Relaxed structures from a DFT study of an O vacancy near the interface of amorphous SiO2 on β-Ga2O3(-201)

They can include metastable forms and reference structures, such as a clean host or a free molecule. Learned potentials proposed many of the starting structures, and made any amorphous part.

A reaction's end (Ga60HO155Si33, net moment 1 μB), relaxed in HSE06:
249
Lattice="10.5862 0 0 0.3246 10.5813 0 0 0 27.0751" pbc="T T T"
Ga 4.113 6.869 0.341
Ga 8.012 0.608 0.39
Ga 10.285 2.902 0.656
Ga 1.771 4.785 0.684
O 9.796 1.123 0.847
O 3.526 5.186 0.833
O 5.843 7.195 0.924
O 8.067 9.412 0.91
O 8.973 6.526 1.041
O 1.451 3.047 1.107
O 2.076 0.326 1.232
Ga 6.398 8.857 1.342
O 10.763 8.893 1.269
O 6.96 1.656 1.42
O 3.054 8.021 1.413
O 4.136 2.395 1.486
O 6.315 4.488 1.466
O 5.154 10.127 1.532
O 9.092 3.868 1.586
O 0.853 6.002 1.681
Ga 4.578 4.106 2.211
Ga 0.178 0.094 2.282
Ga 5.336 1.23 2.343
Ga 7.461 3.249 2.307
Ga 6.609 6.115 2.33
Ga 9.054 8.49 2.293
Ga 2.496 2.118 2.408
Ga 1.494 7.562 2.44
Ga 3.547 9.627 2.434
Ga 9.714 5.478 2.527
O 7.229 8.021 2.985
O 0.809 1.55 3.3
O 1.726 9.329 3.337
O 9.551 10.079 3.264
O 2.999 3.702 3.389
O 7.981 5.34 3.449
O 5.097 5.698 3.376
O 10.066 7.304 3.412
O 3.506 0.762 3.464
O 5.807 2.888 3.46
O 6.393 0.113 3.636
O 8.558 2.294 3.657
O 0.161 4.398 3.724
O 4.569 8.553 3.682
O 2.346 6.547 3.788
Ga 8.057 0.625 4.169
Ga 10.253 2.704 4.193
Ga 1.87 4.833 4.234
Ga 4.07 6.887 4.26
Ga 6.223 9.061 4.264
Ga 1.59 9.425 5.231
Ga 3.459 0.942 5.31
Ga 5.639 3.087 5.268
Ga 7.818 5.236 5.291
Ga 9.982 7.327 5.283
O 1.074 7.774 5.848
O 3.265 9.844 5.843
O 5.142 1.411 5.87
O 7.329 3.562 5.855
O 9.509 5.656 5.88
O 0.107 0.045 6.007
O 7.94 0.724 6.043
O 6.631 6.426 6.022
O 8.777 8.521 5.987
O 2.311 2.149 6.083
O 10.146 2.819 6.063
O 4.487 4.259 6.084
O 1.728 4.918 6.096
O 3.896 7.032 6.102
O 6.064 9.172 6.083
Ga 9.443 10.048 7.019
Ga 6.143 0.372 7.124
Ga 0.752 1.567 7.071
Ga 8.351 2.469 7.06
Ga 2.944 3.677 7.116
Ga 10.559 4.552 7.099
Ga 5.1 5.801 7.091
Ga 2.132 6.673 7.08
Ga 7.25 7.936 7.092
Ga 4.283 8.81 7.119
O 9.556 1.228 8.063
O 6.823 1.893 8.148
O 9 3.962 8.14
O 3.323 5.421 8.118
O 0.585 6.093 8.107
O 5.497 7.56 8.088
O 2.732 8.21 8.095
O 7.667 9.692 8.069
O 4.899 10.369 8.107
O 1.157 3.324 8.153
O 10.468 8.967 8.235
O 1.755 0.499 8.317
O 6.149 4.736 8.305
O 8.307 6.837 8.276
O 3.97 2.622 8.376
Ga 9.999 7.294 8.813
Ga 1.569 9.401 8.849
Ga 5.651 3.08 8.947
Ga 7.831 5.166 8.873
Ga 3.428 0.956 8.974
Ga 9.44 1.327 9.896
Ga 5.334 7.678 9.95
Ga 7.497 9.824 9.935
Ga 1.036 3.425 10.029
Ga 3.19 5.533 9.972
O 7.056 8.101 10.395
O 9.222 10.244 10.386
O 4.883 5.976 10.463
O 0.493 1.773 10.57
O 2.709 3.885 10.621
O 7.744 5.221 10.738
O 9.9 7.319 10.665
O 4.255 8.918 10.686
O 1.39 9.421 10.681
O 6.036 0.365 10.792
O 3.211 1.149 10.79
O 5.69 3.253 10.801
O 2.095 6.775 10.758
O 10.45 4.583 10.916
O 8.399 2.28 11.187
Ga 8.056 7.04 11.574
Ga 10.295 9.172 11.584
Ga 0.567 6.189 11.69
Ga 2.766 8.366 11.742
Ga 5.804 4.93 11.78
Ga 1.562 0.706 11.907
Ga 6.493 1.841 11.92
Ga 8.846 4.135 11.92
Ga 4.732 10.454 11.948
Ga 3.607 2.811 12.031
O 8.722 8.648 12.448
O 10.449 0.17 12.615
O 6.454 6.462 12.616
O 3.009 10.005 12.682
Ga 9.188 1.414 12.838
O 4.842 1.598 12.762
O 0.779 7.878 12.819
O 1.993 2.322 12.938
O 4.292 4.418 12.87
O 9.069 5.972 12.892
O 7.158 3.682 13.038
O 1.513 5.175 13.015
O 3.727 7.271 12.998
O 5.768 9.37 13.174
O 7.553 0.746 13.273
O 9.758 3.092 13.287
Ga 7.547 9.516 13.508
Ga 3.178 5.684 13.633
Ga 0.889 3.566 13.719
Ga 5.465 7.628 13.711
Si 8.496 6.583 14.364
Si 0.607 7.917 14.444
O 7.44 7.835 14.5
Si 7.149 3.869 14.694
O 0.835 9.425 14.936
O 9.83 7.251 15.008
H 5.755 4.07 15.127
O 7.972 5.224 15.1
O 1.7 6.917 15.091
O 0.64 4.283 15.386
O 4.849 7.212 15.382
O 7.646 2.519 15.476
O 9.098 0.27 15.688
O 3.081 5.147 15.708
Si 1.437 5.54 15.941
Si 0.33 10.344 16.151
Si 7.996 1.245 16.406
O 0.924 1.058 16.466
O 2.802 2.867 16.573
Si 3.919 4.024 16.639
Si 4.808 8.016 16.738
O 3.849 9.353 16.803
O 6.712 0.391 16.92
O 6.322 8.483 17.141
O 0.849 5.942 17.371
O 0.346 9.362 17.421
Si 1.877 1.914 17.465
O 8.774 1.723 17.732
O 4.159 7.15 17.965
Si 6.644 9.798 18.01
O 2.946 1.005 18.227
O 7.94 4.127 18.186
O 4.152 4.581 18.16
Si 3.71 10.052 18.27
O 1.071 2.759 18.566
Si 10.618 6.241 18.738
O 8.997 6.412 18.655
O 6.311 6.08 18.798
O 5.249 10.072 18.841
Si 8.268 2.715 18.881
Si 4.703 5.948 18.877
Si 0.869 9.125 18.933
O 7.89 9.547 19.023
Si 7.756 5.461 19.085
O 2.459 9.379 19.082
O 0.617 7.597 19.356
O 6.892 2.181 19.552
O 0.347 5.017 19.718
O 10.455 10.078 19.801
Si 0.38 3.418 19.865
O 9.465 2.83 19.954
Si 8.907 9.815 20.262
O 4.187 6.047 20.401
O 7.771 5.011 20.636
O 8.015 0.48 21.097
Si 6.827 1.559 21.056
O 1.116 3.149 21.249
O 5.394 0.864 21.308
O 9.006 8.587 21.314
O 3.217 10.284 21.699
O 3.394 2.324 22.024
Si 7.186 4.374 22.01
Si 4.292 5.636 21.977
Si 4.006 0.851 22.13
O 7.203 2.757 22.067
O 5.625 4.747 22.16
Si 2.232 3.372 22.384
O 2.941 4.822 22.368
O 0.805 8.814 22.528
Si 9.747 8.676 22.759
Si 2.083 9.796 22.81
O 4.447 6.899 22.968
O 8.157 4.942 23.158
O 1.129 0.614 23.287
O 9.217 10.021 23.505
O 9.259 7.354 23.556
O 4.365 0.621 23.69
O 1.497 3.096 23.822
O 2.986 9.217 24.012
Si 8.215 6.234 24.129
O 6.695 6.696 24.295
Si 0.896 1.715 24.423
Si 5.189 7.251 24.39
O 5.487 8.849 24.537
Si 4.327 9.938 24.611
O 9.899 1.617 24.751
Si 8.975 0.256 24.896
O 8.708 5.781 25.581
O 4.271 6.795 25.615
O 7.666 0.726 25.678
O 1.63 1.377 25.834
O 9.94 9.719 25.9
O 4.059 10.453 26.122
O 10.783 7.234 26.289
O 1.803 9.335 26.358
Si 2.243 0.135 26.683
O 10.712 4.64 26.709
Si 9.772 6.031 26.75
Si 0.354 8.774 26.695

A reaction's end (Ga60O155Si33), relaxed in HSE06:
248
Lattice="10.5862 0 0 0.3246 10.5813 0 0 0 27.0751" pbc="T T T"
Ga 4.104 6.842 0.289
Ga 7.991 0.61 0.373
Ga 10.252 2.913 0.675
Ga 1.748 4.781 0.706
O 9.772 1.131 0.849
O 3.501 5.184 0.84
O 5.813 7.192 0.918
O 8.039 9.418 0.913
O 1.421 3.041 1.117
O 8.967 6.559 1.068
O 2.078 0.34 1.207
Ga 6.371 8.854 1.341
O 10.762 8.906 1.277
O 6.936 1.655 1.416
O 3.035 8.012 1.38
O 4.112 2.397 1.498
O 6.282 4.492 1.485
O 5.133 10.128 1.544
O 9.058 3.882 1.602
O 0.824 5.996 1.707
Ga 4.545 4.106 2.228
Ga 0.137 0.093 2.288
Ga 5.314 1.23 2.35
Ga 7.429 3.247 2.317
Ga 9.025 8.476 2.288
Ga 2.467 2.11 2.412
Ga 6.565 6.121 2.35
Ga 1.488 7.561 2.431
Ga 3.517 9.626 2.42
Ga 9.677 5.485 2.56
O 7.185 8.021 2.987
O 0.773 1.544 3.308
O 1.699 9.327 3.336
O 9.515 10.07 3.272
O 2.959 3.702 3.397
O 5.058 5.698 3.396
O 10.016 7.301 3.434
O 3.466 0.759 3.471
O 5.774 2.884 3.473
O 7.937 5.34 3.47
O 6.358 0.114 3.652
O 8.523 2.285 3.668
O 10.707 4.392 3.747
O 4.525 8.553 3.686
O 2.309 6.55 3.8
Ga 8.024 0.616 4.188
Ga 10.216 2.696 4.213
Ga 1.83 4.835 4.247
Ga 4.031 6.89 4.279
Ga 6.177 9.064 4.272
Ga 1.528 9.424 5.237
Ga 3.398 0.938 5.317
Ga 5.585 3.079 5.283
Ga 7.759 5.229 5.312
Ga 9.918 7.327 5.302
O 5.081 1.407 5.885
O 7.271 3.555 5.878
O 9.448 5.654 5.903
O 1.012 7.775 5.862
O 3.202 9.841 5.856
O 0.04 0.035 6.033
O 6.568 6.415 6.046
O 8.712 8.511 6.02
O 7.88 0.717 6.065
O 2.245 2.14 6.101
O 10.082 2.811 6.085
O 4.428 4.252 6.098
O 1.668 4.918 6.11
O 3.836 7.031 6.12
O 6.004 9.165 6.095
Ga 6.078 0.363 7.141
Ga 0.68 1.562 7.097
Ga 8.284 2.462 7.092
Ga 2.88 3.672 7.126
Ga 10.49 4.549 7.119
Ga 5.037 5.792 7.114
Ga 2.064 6.671 7.095
Ga 7.181 7.927 7.12
Ga 4.215 8.803 7.133
Ga 9.371 10.043 7.055
O 9.474 1.227 8.11
O 3.256 5.419 8.128
O 0.515 6.09 8.132
O 5.426 7.553 8.108
O 2.658 8.208 8.114
O 7.59 9.684 8.1
O 4.831 10.363 8.121
O 6.753 1.884 8.178
O 1.083 3.32 8.166
O 8.931 3.957 8.177
O 1.677 0.49 8.339
O 6.079 4.723 8.339
O 8.227 6.816 8.312
O 10.385 8.954 8.27
O 3.9 2.618 8.391
Ga 9.916 7.279 8.845
Ga 7.755 5.149 8.926
Ga 1.487 9.393 8.87
Ga 3.354 0.95 8.976
Ga 5.578 3.067 8.983
Ga 9.319 1.345 9.957
Ga 0.935 3.425 10.039
Ga 3.114 5.526 9.979
Ga 5.255 7.665 9.971
Ga 7.405 9.823 9.972
O 6.974 8.091 10.417
O 9.127 10.254 10.425
O 4.802 5.966 10.486
O 0.387 1.778 10.589
O 2.608 3.885 10.618
O 9.796 7.295 10.702
O 4.173 8.918 10.691
O 1.287 9.41 10.707
O 3.124 1.145 10.789
O 5.593 3.235 10.838
O 7.645 5.189 10.804
O 2.019 6.772 10.776
O 5.967 0.371 10.857
O 10.348 4.579 10.94
O 8.295 2.302 11.311
Ga 7.948 7.035 11.632
Ga 10.196 9.173 11.63
Ga 0.487 6.191 11.69
Ga 2.683 8.377 11.74
Ga 5.716 4.912 11.827
Ga 1.462 0.703 11.908
Ga 6.388 1.857 12.024
Ga 3.514 2.797 12.008
Ga 8.779 4.142 11.989
Ga 4.642 10.457 11.96
O 8.615 8.652 12.466
O 10.355 0.178 12.648
O 6.328 6.487 12.63
O 2.912 10.007 12.685
O 4.715 1.585 12.798
O 4.163 4.414 12.843
O 1.896 2.31 12.916
O 0.634 7.84 12.859
Ga 9.1 1.412 12.978
O 1.384 5.159 13.018
O 8.887 5.915 12.985
O 3.619 7.296 13.013
O 6.809 3.67 13.239
O 5.669 9.383 13.192
O 7.454 0.75 13.381
O 9.653 3.116 13.382
Ga 7.447 9.516 13.541
Ga 3.063 5.69 13.57
Ga 0.826 3.537 13.741
Ga 5.349 7.649 13.716
Si 8.324 6.545 14.45
Si 0.489 7.842 14.494
O 7.36 7.864 14.531
Si 6.716 3.896 14.894
O 0.755 9.354 14.974
O 1.639 6.848 15.067
O 9.723 7.142 15.071
O 7.588 5.272 15.191
O 4.853 7.228 15.409
O 0.837 4.148 15.463
O 9.271 0.548 15.557
O 7.41 2.583 15.602
O 3.228 5.16 15.559
Si 1.589 5.468 15.943
Si 0.481 10.523 16.054
O 1.216 1.182 16.193
Si 4.394 4.097 16.217
O 3.374 2.819 16.319
Si 8.055 1.314 16.373
Si 4.882 8.016 16.771
O 3.934 9.351 16.827
O 6.893 0.305 16.88
Si 2.218 2.054 17.174
O 6.405 8.461 17.161
O 1.038 5.903 17.368
O 0.491 9.71 17.438
O 8.884 1.766 17.668
O 4.696 4.591 17.762
O 4.29 7.123 18.003
Si 6.774 9.777 18.006
O 3.104 1.089 18.091
O 1.398 2.98 18.243
O 8.101 4.169 18.191
Si 3.84 10.141 18.247
Si 0.26 6.277 18.736
O 9.224 6.41 18.717
Si 4.957 5.873 18.76
O 5.383 10.141 18.81
Si 8.479 2.753 18.854
O 6.545 6.173 18.857
Si 1.01 9.27 18.904
O 8.007 9.523 19.033
Si 7.961 5.482 19.125
O 2.593 9.534 19.108
O 0.811 7.702 19.197
O 7.134 2.206 19.582
Si 0.713 3.456 19.648
O 0.648 5.071 19.723
O 9.799 2.855 19.772
O 10.565 10.089 19.856
O 4.351 5.778 20.264
Si 9.021 9.784 20.278
O 7.969 4.965 20.658
O 1.48 3.025 20.981
O 8.135 0.44 21.126
Si 6.986 1.552 21.066
O 5.534 0.877 21.291
O 9.117 8.542 21.313
O 3.356 10.254 21.723
Si 4.431 5.545 21.888
Si 7.351 4.341 22.025
O 7.379 2.724 22.098
O 5.784 4.702 22.144
Si 4.173 0.792 22.164
O 3.574 2.268 22.169
Si 2.368 3.31 22.295
O 3.069 4.763 22.303
O 0.903 8.777 22.53
Si 9.845 8.646 22.765
Si 2.186 9.763 22.803
O 4.538 6.836 22.873
O 8.302 4.908 23.189
O 1.213 0.575 23.263
O 9.305 9.991 23.506
O 9.338 7.337 23.573
O 4.572 0.491 23.698
O 1.479 3.079 23.658
O 3.067 9.174 24.016
Si 8.284 6.219 24.132
O 6.743 6.625 24.222
Si 5.227 7.152 24.345
Si 0.954 1.708 24.358
O 5.53 8.734 24.612
Si 4.411 9.866 24.636
O 9.967 1.584 24.727
Si 9.017 0.246 24.888
O 7.704 0.751 25.648
O 8.711 5.826 25.621
O 4.3 6.661 25.559
O 1.722 1.417 25.77
O 9.911 9.705 25.929
O 4.092 10.425 26.122
O 0.23 7.239 26.325
O 1.79 9.384 26.323
Si 2.272 0.163 26.655
O 10.695 4.648 26.732
Si 0.365 8.79 26.705
Si 9.781 6.056 26.785
